Simulation summary

Mg5ZnO6 (C2/m), interstitial Zn by r2SCAN with HSE06 band edges (remark: further charges may be stable) → PL band width W(300 K) for hole capture by the +1 state 0.74 eV
Gd2Ti4O11 (C2/c, #15), (100) surface, O-terminated, with Gd beneath by DFT-r2SCAN → γ_surf 1.0 J m-2
alpha-aluminium oxide (R-3c, #167), Ga-for-Al substitution neighboring an O interstitial by PBE0 (remark: the host may rearrange around Ga_Al–O_i(+2)) → (+2/+1) charge transition level above the VBM 0.54 eV
Sr2ScSbO6 (P21/c), Co on Sc's site by DFT-HSE06 (remark: further charges may be stable) → (+2/+1) charge transition level above the VBM 0.03 eV, (+2/+1) charge transition level below the CBM 5.67 eV, (+1/0) charge transition level above the VBM 0.10 eV, (+1/0) charge transition level below the CBM 5.61 eV, (0/-1) charge transition level above the VBM 1.78 eV, (0/-1) charge transition level below the CBM 3.92 eV
alpha-Ta3P, (100) surface, TaP-terminated, with Ta beneath by DFT-r2SCAN → mean in-plane tensile surface stress 3.0 N/m
β-molybdenum disilicide, Ga-for-Si substitution, in the growth that favours it most by r2SCAN with HSE06 band edges (remark: Its formation energy is below zero at every Fermi level, so either the crystal takes up this defect in bulk, or a competing phase that would limit it isn't listed) → formation energy in the 0 charge state with the Fermi level at the valence band maximum -0.20 eV, formation energy in the -1 charge state with the Fermi level at the valence band maximum -0.19 eV
ordered SnTe0.5S1.5 (C2/m, #12), F-for-Te substitution, in the growth that favours it most by r2SCAN+rVV10 with HSE06 band edges (remark: further charges may be stable) → defect formation energy E^f for a mid-gap Fermi level 0.01 eV
α-PbO2-type germanium oxide (Pbcn, #60), Tb-for-Ge substitution, in the growth that favours it most by r2SCAN with HSE06 band edges (remark: further charges may be stable) → formation energy in the 0 charge state with the Fermi level at the valence band maximum 4.70 eV, formation energy in the -1 charge state with the Fermi level at the valence band maximum 6.02 eV
AlH2P3O10·2H2O (P2/c, #13), (100) surface, H-terminated, with H and 2 O beneath by r2SCAN+rVV10 → energy per unit area to cleave the crystal 33.0 meV Å⁻², mean in-plane tensile surface stress -0.2 N/m
bismuth thiophosphate (Ibca, #73), Bi vacancy, site 8e at 0 0.25 0.36, in the growth that favours it most by r2SCAN+rVV10 with HSE06 band edges (remark: further charges may be stable) → defect formation energy E^f for a mid-gap Fermi level 1.25 eV
α-triphosphorus pentanitride (C2/c, #15), (110) surface, terminated by half a layer of P2N4, with P beneath, from the bulk band edges by DFT-HSE06 → electron affinity 1.9 eV
Hf2TiS6 (C2/m, #12), Nb-for-Hf substitution by r2SCAN+rVV10 with HSE06 band edges → PL band width W(300 K) for hole capture by the 0 state 0.33 eV
2H-tungsten disulphide (P6_3/mmc, #194), O-for-S substitution neighboring the S vacancy by DFT-HSE06 (remark: shallow levels aren't counted) → q_max (most positive stable charge) 0 e, minimum stable charge -1 e
Ti2AlC MAX phase, (10-11) surface, terminated by half a layer of C, with Al beneath by DFT-r2SCAN → mean in-plane tensile surface stress 0.8 N/m
inverse spinel zinc orthostannate (Imma, #74), Co-for-Sn substitution by r2SCAN with HSE06 band edges → number of unpaired spins in charge state +1 2, number of unpaired spins in charge state 0 1, number of unpaired spins in charge state -1 0.00
Mg2CdSeS2 (Cmc21), N on Se's site by r2SCAN+rVV10 with HSE06 band edges → (0/-1) charge transition level above the VBM 0.99 eV, (0/-1) charge transition level below the CBM 2.45 eV